First-principles data

Formula; Symmetry; Theory; √⟨u²⟩ per Cartesian component for Mn at 0 K [Å]; √⟨u²⟩ per Cartesian component for V at 0 K [Å]; √⟨u²⟩ per Cartesian component for O at 0 K [Å]
VMn₂O₆; P4₂/mnm; r2SCAN+U; 0.034; 0.037; 0.051